La2NiRuO6 [P21/c], (10-1) surface, ending in 2 O over O, from the bulk band edges
functional: r2SCAN meta-GGA
ionization potential (IP): 4.2 eV

alpha-GeTe [R3m], (11-20) surface, ending in half a plane of GeTe over GeTe, from the bulk band edges
functional: HSE06 hybrid DFT
ionization potential (IP): 4.6 eV

CuC4ONH7Cl [C2/m, #12], (010) facet, terminated by 2 H over Cl, from the bulk band edges
functional: HSE06 hybrid DFT
ionization potential (IP): 6.4 eV

Ag3Ga2AlSe6 [I-4, #82], (103) facet, terminated by 3 Se over GaAl2, from the bulk band edges
functional: HSE06 hybrid DFT
ionization potential (IP): 6.2 eV

CaCTeO5 [Pbca, #61], (011) facet, terminated by Ca over CaTeO, from the bulk band edges
functional: HSE06 hybrid DFT
ionization potential (IP): 6.4 eV

YNb3S6 [P63/mcm, #193], (10-10) facet, terminated by NbS2 over YNbS2, from the bulk band edges
functional: HSE06 hybrid DFT
ionization potential (IP): 4.4 eV

CuGaTeS [Cc, #9], (11-1) facet, terminated by Te over Ga, from the bulk band edges
functional: HSE06 hybrid DFT
ionization potential (IP): 5.3 eV

Mg2TiO2(BO3) [Pbam, #55], (100) facet, terminated by half a layer of Mg over 2 O, O, 2 O, B, Ti, Ti, B, 2 O, O, 2 O, 4 Mg and 2 O, from the bulk band edges
functional: HSE06 hybrid DFT
ionization potential (IP): 4.2 eV

Cs3NpO2Cl4 [C2/c, #15], (11-1) facet, terminated by Cs2Cl over 2 Cl, from the bulk band edges
functional: r2SCAN+rVV10
ionization potential (IP): 4.4 eV

barium zinc fluoride [Cmc21, #36], (110) facet, terminated by F over Zn, from the bulk band edges
functional: r2SCAN meta-GGA
ionization potential (IP): 7.5 eV

SrLaBi2S6 [P21/c], (010) surface, ending in S over S (out of BiS), Bi (out of BiS) and S, from the bulk band edges
functional: HSE06 hybrid DFT
ionization potential (IP): 5.2 eV

double perovskite Ba2MgTeO6, (111) facet, terminated by half a layer of Mg over BaO3, from the bulk band edges
functional: r2SCAN meta-GGA
ionization potential (IP): 4.3 eV

Rb2KBiF6 [Fm-3m], (100) surface, ending in F over 2 Rb, from the bulk band edges
functional: HSE06 hybrid DFT
ionization potential (IP): 6.7 eV

C22H18CuN10O14S4 [P-1, #2], (001) facet, terminated by O (out of OH) over H, N, O (out of ON), O, half a layer of C, C, N (out of NH), half a layer of C, O, CO, ONH, CO (out of COH) and C, from the bulk band edges
functional: HSE06 hybrid DFT
ionization potential (IP): 7.4 eV

LaP7 [P21/c, #14], (011) facet, terminated by half a layer of P over 2 P and LaP2, from the bulk band edges
functional: r2SCAN meta-GGA
ionization potential (IP): 5.5 eV

copper bismuth oxide [I4cm, #108], (100) facet, terminated by half a layer of Cu over O, from the bulk band edges
functional: r2SCAN meta-GGA
ionization potential (IP): 5.1 eV